* C (Fd-3m), interstitial O: DD-RSH-CAM O–C nearest-neighbour bond length for charge 0 1.25 Å